Computed values

Crystal & Space group & expt. & Method & Result \\
\hline
Cl6 Cs1 Na1 V1 & No. 5 & - & r²SCAN+U+rVV10 & shortest V–Cl distance 2.30 Å; shortest Na–Cl distance 2.72 Å; shortest Cs–Cl distance 3.40 Å \\
alpha-SnS & Pnma & electron mass = 0.45 m_e (orthorhombic, density-of-states) & r²SCAN+rVV10 & electron mass parallel to the c-axis 0.17 m_0; electron effective mass along a 0.20 m_0; m$_{e}$* along b 0.24 m_0 \\
La1 O3 Ti1 & No. 167 & - & r²SCAN+U & average partial charge on lanthanum by Bader partitioning 2.11 e; average partial charge on titanium by Bader partitioning 2.04 e; average partial charge on oxygen by Bader partitioning -1.38 e \\
Ga1 Ni3 Ta2 & No. 194 & - & r²SCAN & J$_{s}$ 0.37 T; spin polarisation P(E$_{F}$) 57 % \\
Pt2 Te3 & No. 167 & - & r²SCAN+rVV10 & total DOS at the Fermi energy calculated with SOC 0.47 per eV per atom \\
Bi1 Fe1 O6 Sb1 & No. 149 & - & r²SCAN+U & bulk resistivity times mean free path along the axis where the product is largest 58.4 ×10⁻¹⁶ Ω m²; transport spin polarisation 26 % \\
Lu2Ti2O7 & C2/m & - & r²SCAN & hole effective mass at 37° from the a axis 1.0 m_0; hole effective mass at 37° from the normal to the ab plane 2.0 m_0; effective mass of holes in the b direction 3.9 m_0 \\
C$_{21}$H$_{18}$Si & No. 2 & - & r²SCAN+rVV10 & energy above hull (E$_{hull}$) 211 meV per atom; energy of cohesion 5.17 eV atom⁻¹; D$_{calc}$ 1.27 g/cc \\
Fe6 Ge5 & No. 12 & - & r²SCAN & Fe 3d orbital occupancy per atom 6.9; centre of gravity of the occupied Fe 3d states with respect to the Fermi energy -2.68 eV; Ge 4s orbital occupancy per atom 1.5; centre of gravity of the occupied Ge 4s states with respect to the Fermi energy -9.41 eV; Ge 4p orbital occupancy per atom 3.0; centre of gravity of the occupied Ge 4p states with respect to the Fermi energy -4.28 eV \\
La3YIn2 & Pmc21 & - & r²SCAN & Fermi-level DOS projected onto La 5d orbitals (per eV per La atom) 0.95; Fermi-level DOS projected onto La 4f orbitals (per eV per La atom) 0.11; Fermi-level DOS projected onto Y 4d orbitals (per eV per Y atom) 1.01; Fermi-level DOS projected onto In 5s orbitals (per eV per In atom) 0.024; Fermi-level DOS projected onto In 5p orbitals (per eV per In atom) 0.42 \\
Hf2 Ni9 Ta1 & No. 123 & - & r²SCAN & average partial charge on hafnium by Bader partitioning 1.63 e; average partial charge on tantalum by Bader partitioning 1.35 e; average partial charge on nickel by Bader partitioning -0.51 e \\
Ac1 Cu1 Ir1 O5 & No. 2 & - & r²SCAN+U & shortest Cu–O distance 1.86 Å; shortest Ir–O distance 1.91 Å; shortest Ac–O distance 2.54 Å \\
Al1 C1 O1 Y1 & No. 166 & - & r²SCAN + spin-orbit coupling & spin splitting ΔE$_{VB}$ 0.00 meV; k-linear spin-splitting coefficient of the valence band 0.00 eV Å; spin splitting Δ$_{CB}$ 0.00 meV; conduction-band spin-splitting constant α 0.00 eV Å \\
F6 Fe1 Fr2 Na1 & No. 225 & - & r²SCAN+U & VB1–VB2 splitting in the spin channel of the VBM 0.00 eV \\
Ba7 Bi3 O2 & No. 139 & - & r²SCAN+rVV10 & Im ε$_{inter}$ at ħω = 3 eV 9.4; Im ε$_{inter}$ at ħω = 5 eV 6.7 \\
In1 Pt2 Sc4 & No. 194 & - & r²SCAN & total DOS at the Fermi energy calculated with SOC 0.70 per eV per atom \\